When Mg on Ga's site next to Mn on Ga's site in wurtzite GaN [P63mc] (charge 0, spin 3/2, about Cs symmetry, nucleus: Ga with 4 N at 1.93 to 2.01 Å, 3.18 Å from the atom with the most spin) is calculated with HSE06 hybrid DFT, the ⁶⁹Ga quadrupole coupling constant is 18.9 MHz, the η_Q is 0.07, the N↑ − N↓ in the atom's Voronoi cell is 0.005 electrons, the s-orbital spin population in the atom's PAW sphere is 0.003 electrons, the net p-electron spin within the atom's projector augmented-wave sphere is 0.003 electrons and the d-projected spin magnetization within the atom's PAW sphere is -0.001 electrons.
We ran DD-RSH-CAM on Pd on Bi's site in rhombohedral Bi2Se3 [R-3m] (remark: spin-orbit coupling matters here, and is left out; less sure for a partly filled d or f shell; a charge may not be stable; this method missed its lab check) and found that its trap level E_t − E_v (0/+) is 0.11 eV, its trap depth E_c − E_t (0/+) is 0.63 eV, its trap level E_t − E_v (-/0) is 0.26 eV and its trap depth E_c − E_t (-/0) is 0.48 eV.
When an Ir-for-Ti substitution in PZT 50/50 [R3m, rhombohedral] is calculated with HSE06 hybrid DFT, the zero-phonon line for electron capture in charge state 0 is 2.17 eV, the relaxation energy for electron capture in charge state 0 is 0.75 eV, the ⟨ħω⟩ (e⁻ capture, initial q = 0) is 77 meV, the classical barrier height E_b for radiationless electron capture at defect charge 0 is 0.67 eV, the photoluminescence peak energy for radiative recombination of a conduction-band electron with the defect in charge state 0 is 1.42 eV and the luminescence band width at 300 K for capture of an electron by the defect with charge 0 is 0.60 eV.
When the polar Pca2₁ phase of Hf0.5Zr0.5O2 with 6.25 cat.% Al and 6.25 cat.% P (fully relaxed (zero stress), one Hf14Zr14Al2P2O64 SQS realization, single ferroelectric domain, Voigt axes 1 ∥ long lattice vector and 3 ∥ P counted from fluorite) is calculated with r2SCAN meta-GGA (remark: not checked against measurements; uncertain, as one strain is very soft; functionals disagree widely), the d33 is -0.4 pm/V.
We ran r2SCAN+rVV10 on the reaction O-H* + Ti(OtBu)4 → O-Ti(OtBu)3* + tBuOH (first ligand exchange) on low-cristobalite SiO2(101) carrying 4.9 single (Q³) SiOH groups per 100 Å² (simulation cell of area 1.63 nm²) and found that its zero-point energy correction to the activation barrier from the adsorbed state is -0.09 eV, its zero-point correction to E_TS − E(separated reactants) is -0.09 eV, its ZPE correction to the pre-reaction adsorption energy is 0.00 eV and its ZPE contribution to ΔE_rxn (separated products relative to separated reactants) is 0.02 eV.
When a Ti-for-Hf substitution in ferroelectric orthorhombic hafnium dioxide (charge +1, spin 1/2, about C1 symmetry, nucleus: Hf with 7 O at 2.09 to 2.23 Å, 2.13 Å from the atom with the most spin) is calculated with DD-PBE0 on HSE06 geometries (remark: a lower, rearranged state exists; the electron may be partly the host's own), the N↑ − N↓ in the atom's Voronoi cell is -0.007 electrons.
When a Ga atom (with a share of the trapped electrons; neighbours O at 1.88, 1.90 and 1.93 Å; nearest metal In at 2.70 Å; 1.42 Å from the defect) at an O vacancy (charge 0; the missing O was bonded to 1 In and 3 Ga; nearest metals Ga at 1.4 Å, In at 2.0 Å, Ga at 2.3 Å, Ga at 2.6 Å and Ga at 3.5 Å) in a-In–Ga–Zn–O with cation ratio In:Ga:Zn = 1:2:1 is calculated with r2SCAN meta-GGA (remark: a learned potential made the glass), the additional s electron count in the atom's sphere compared with its defect-free value is 0.11.
When CO2 adsorbed on Si(100)-(2×1), with one F on each dimer atom (coverage 0.85 per nm², reacted: 1 of its O on 1 Si, its C on 1 Si, inserted into a surface bond, and in the surface 1 Si-Si bond opened) is calculated with HSE06-D3//r2SCAN+rVV10 (remark: not checked against measurements; other products may be lower), the ΔE_ads, reactive, from the gas phase (exothermic < 0) is -0.53 eV.
We ran binary-encounter-Bethe (BEB) theory on G0W0 levels//ωB97X-D3(BJ) on gaseous Ga(SiH3) (name: (silyl)gallium) (remark: not checked against measurements) and found that its incident electron energy at maximum ionization cross section is 55 eV.
We ran ωB97X-V on the reactant complex of the gas-phase ligand exchange MoO2(acac)2 + Al(CH3)3 → MoO2(acac)(CH3) + Al(acac)(CH3)2 (singlet; acac: acetylacetonate) and found that its r(O–Al) for the extra bond linking the two reactants is 1.97 Å, its O-Al Mayer bond order (extra bond between the reactants) is 0.42 and its Hirshfeld group charge Q of the atoms originating from the first reactant is 0.34 e.
We ran transition-state theory on RPBE with r2SCAN+rVV10's prefactor on an adsorbed Ni monomer on compressively strained Al(111) (1.5%, biaxial) (remark: not checked against measurements; the prefactor is assumed, and may be tenfold off) and found that its exchange frequency per pathway with a surface atom at 25 °C is 57000 s⁻¹, its exchange frequency per pathway with a surface atom at 100 °C is 2e+06 s⁻¹, its exchange frequency per pathway with a surface atom at 250 °C is 1.2e+08 s⁻¹ and its exchange frequency per pathway with a surface atom at 400 °C is 1.1e+09 s⁻¹.
When interstitial O near the Al2O3/Al0.25Ga0.75N(0001) interface (3.8 Å into a-Al2O3, interface 1 = Ga-face (0001) Al0.25Ga0.75N in contact with Al2O3, 2 Al + 1 O bonding in the 0 charge state, 3 Al bonding in the -2 charge state) is calculated with r2SCAN meta-GGA (remark: one site in one model; the same calculation in HSE06 missed its lab check), the spacing of the (q/q−1) and (q+1/q) charge transition levels, U_eff = ε(q/q−1) − ε(q+1/q), at q = -1 is 0.01 eV.
When hydrolytic cleavage of the hafnium–oxygen bond of the HfO2 model compound Hf(OH)3-OHf(OH)3 by H3O⁺ in aqueous acid (4 extra explicit H2O, [etchant] = 1 M, hydrolysis pathway) is calculated with PBE0-D3(BJ)/SMD//B3LYP-D4 (remark: this method missed its lab check; the metal has fewer neighbors than in many solids, so may react far more easily than its film; the metal may hold too few waters; ωB97M-V's barriers on metals are below measured ones; forms with a further bridge, which can be much lower, were left out), the overall free-energy barrier ΔG‡ (25 °C, largest climb from the reactants or any earlier minimum) is 52.7 kJ mol⁻¹ and the per-bond log10 TST rate (rate in s⁻¹) for 1 M etchant at T = 25 °C is 3.6.
We ran PBEsol on HSE06 geometries on the complex formed by a Hf-for-Al substitution and a Ca-for-Al substitution in α-aluminium oxide [R-3c, rhombohedral] (charge -1, spin 1/2, about C3 symmetry, nucleus: O with 2 Al at 1.81 to 1.82 Å, 1 Hf at 2.13 Å and 1 Ca at 2.29 Å, 2.13 Å from the atom with the most spin, mean of 3 alike) and found that its isotropic ¹⁷O HFCC is -7.56 MHz, its anisotropic ¹⁷O hyperfine coupling constant b (A∥ = a + 2b) is -2.60 MHz, its nuclear quadrupole coupling constant of ¹⁷O is -3.15 MHz and its N↑ − N↓ in the atom's Voronoi cell is 0.034 electrons.
We ran G0W0@ωB97X-D3(BJ)//ωB97X-D3(BJ) on gaseous ZnMe(O2CH) (name: (formato)(methyl)zinc) (remark: not checked against measurements) and found that its binding energy of occupied level 14, counted from the highest, with levels of like energy grouped is 22.1 eV, its binding energy of occupied level 15, counted from the highest, with levels of like energy grouped is 30.6 eV and its binding energy of occupied level 16, counted from the highest, with levels of like energy grouped is 33.7 eV.
When rock salt AlN with Zn on 8.33% of the cation sites and Ge on 8.33% of the cation sites (stress-free, one quasi-random Al40Zn4Ge4N48 cell) is calculated with r2SCAN+rVV10, the effective number of nearest neighbors of Al is 5.9, the mean bond length at Al sites is 2.026 Å, the effective number of nearest neighbors of Ge is 5.9, the mean bond length at Ge sites is 2.005 Å, the effective number of nearest neighbors of Zn is 6.0 and the mean bond length at Zn sites is 2.125 Å.
We ran RPBE//rev-vdW-DF2 on the reaction of adsorbed cyclo[C(C(CH)(CH3))CHCHC(CH3)(O)CHCH] with adsorbed O to adsorbed cyclo[C(C(CH)(CH3))CCHC(CH3)(O)CHCH] and OH on Ru(10-11) (remark: not checked against measurements) and found that its reaction energy relative to isolated adsorbed species, without coadsorbate interactions is 0.21 eV.
When AlH(CH3)2* → AlH(CH3)* + CH3* on Ta-precovered, Al-terminated Al3Ta(110) (17.9 Ta/nm²) (A = 1.4 nm²) is calculated with RPBE//rev-vdW-DF2 (remark: this method puts whole depositions too far uphill; it may split as it lands; an adsorbed state may be short-lived), the reaction energy relative to isolated adsorbed species, without coadsorbate interactions is -0.72 eV.
When MoHCp(CO)3 adsorbed on Mo(110) precovered with 9.1 CO per nm² (A = 1.75 nm²) is calculated with rev-vdW-DF2 (remark: this method missed its lab check on clean surfaces; an adsorbed state may be short-lived; it may split as it lands), the adsorption energy relative to that on the clean surface (positive = destabilized) is 1.33 eV.
When the complex formed by a Sn-for-In substitution and a Li-for-Zn substitution in IGZO [P2/m, monoclinic] (cation-ordered model, 6-fold O-coordinated In site, mean neighbour distance 2.19 Å, spin moment 2 μB at charge +2 and 1 μB at charge +1) is calculated with HISS (remark: the pair isn't bound at some charges), the ΔQ (+2/+1) is 2.98 amu^½ Å and the maximum atomic displacement between charge states +2 and +1 is 0.16 Å.
When ZrO2, tetragonal, S.G. P42/nmc (on a (011) polar-phase template at -3% epitaxial strain, each phase in its own minimum-energy orientation) is calculated with DFT (PBEsol) (remark: the same calculation in r2SCAN+rVV10 missed its lab check), the relative energy with respect to the ferroelectric Pca2_1 film is -18.9 meV per formula unit.
We ran HSE06 hybrid DFT on a Rh-for-Ti substitution in rutile titania [P4_2/mnm, tetragonal] (charge +2, spin 3/2, about C2 symmetry, nucleus: O with 1 Rh at 1.82 Å and 2 Ti at 2.19 to 2.20 Å, 1.82 Å from the atom with the most spin, mean of 2 alike) (remark: the ground state is unsure) and found that its net p-electron spin within the atom's projector augmented-wave sphere is 0.527 electrons.
We ran G0W0 from r2SCAN + r2SCAN relaxation energies on a Bi-for-W substitution in tungstic oxide [P2_1/c, monoclinic] (remark: spin-orbit coupling matters here, and is left out; the host's gap is unsure; not converged with the cell's size; not checked against measurements) and found that its trap level E_t − E_v (3-/-) is 2.20 eV.
We ran transition-state theory on RPBE with PBEsol's prefactor on a single Ta adatom at a square-microfacet (A-type) step on the Pd(111) surface (remark: the same calculation in r2SCAN+rVV10 missed its lab check on barriers; the adatom is metastable, as it's lower once it enters or rearranges the surface; the slab's magnetism may be an artefact; the prefactor is assumed, and may be tenfold off; only a scale, as the barrier is under 3 kT) and found that its adatom jump rate per path on the terrace at 400 °C is 1.8e+11 s⁻¹.
We ran ωB97M-V/C-PCM//B3LYP-D4 with no outer waters and a literature proton hydration energy on [Hf(H3SiO4)2(OH)2(H2O)2] = [Hf(H3SiO4)2(OH)3(H2O)]⁻ + H⁺ in aqueous solution (ligand, in any protonation state: silicate) (remark: the same calculation in ωB97M-V/SMD missed its lab check) and found that its −log K_a at 25 °C is 4.6.
When a Ge dangling bond with mixed back-bonding (two Si, one Ge) near SiO2-covered relaxed Si0.5Ge0.5(001) (0.5 Å into the Si0.5Ge0.5 from interface 2, total charge +1, reaction: Ge-H → bare Ge + H in a nearby bond) is calculated with HISS (remark: one path at one site in one model; the products have a lower arrangement; the same calculation in HSE06 missed its lab check), the product-state energy relative to the isolated neutral passivated site and a hole at the top of the Si0.5Ge0.5 valence band is 1.89 eV.
We ran rev-vdW-DF2 on Sc in place of one Ti atom 1.3 Å below the Al-terminated γ-TiAl(110) surface (indices of the four-atom cell) and found that its Δz of Sc from the topmost clean-surface atoms (positive outward) is -1.14 Å, its off-centre displacement of the scandium atom is 0.17 Å, its Sc–Ti nearest-neighbour distance is 2.85 Å, its Sc–Al nearest-neighbour distance is 2.86 Å, its Bader net atomic charge Q(Sc) is 1.07 e and its maximal displacement magnitude among host atoms is 0.15 Å.
When a P-for-N substitution in aluminum nitride (q = +1, spin S = 1/2) is calculated with r2SCAN + T-matrix (remark: not checked against measurements; the defect's scattering is probably a little low; a charged defect's resonance can depend on the cell's size; leaves out scattering by the defect's spin or reorientation), the lowest resonant phonon-scattering frequency, sharp or broad, from the scattering phase shifts is 4.1 THz.
When a substitutional W impurity in cubic diamond (carbon) (net spin moment: 1 μB for charge -1, 0 μB for charge -2, metastable defect configuration for charge -1) is calculated with HSE06 hybrid DFT (remark: from an extrapolated curve; such barriers missed their lab check, and real ones can be far lower), the electron capture barrier E_b (classical, CCD, initial charge state q = -1) is 1.63 eV.
We ran r2SCAN meta-GGA on an O atom (bonded to 2 Ga and 1 Zn; 3.75 Å from the defect) at interstitial H (charge -1; as a hydroxyl; nearest metals Ga at 2.4 Å, Zn at 2.4 Å, Ga at 2.5 Å, Ga at 2.5 Å and In at 2.8 Å) in a-In–Ga–Zn–O with cation ratio In:Ga:Zn = 1:4:1 (remark: not checked against measurements; a learned potential made the glass; metals trap two of the electrons, and in HSE06 such forms are almost never as stable as charge +1; without the cell's charged background, about 0.2 eV higher per unit of positive charge; with the core hole its sign may differ) and found that its O 1s binding energy shift in the initial-state approximation, relative to the O mean in the pristine film is -0.26 eV and its O 1s binding energy shift without final-state effects, relative to the same atom in the absence of the defect is -0.19 eV.
We ran r2SCAN meta-GGA on Pd at an Ti site in a-Ti42C17N41 (average over sites) (remark: not checked against measurements; a learned potential made the glass; some hops differ from the host atom's; only 1 site gave a value; sites were chosen for an easy hop of the host's atom) and found that its impurity–vacancy binding energy with a neighboring V_Ti (positive values mean attraction) is 0.74 eV.
We ran HSE06 hybrid DFT on Sc on Hf's site next to a vacancy of O in HfZrO4 [Pc] (on the O site with 2 Hf + 2 Zr neighbours at a mean 2.19 Å, net spin 1 μB at charge 0 and 0 μB at charge -1, in a metastable form at charge 0) and found that its trap level E_t − E_v (-/0) is 4.09 eV and its trap depth E_c − E_t (-/0) is 1.53 eV.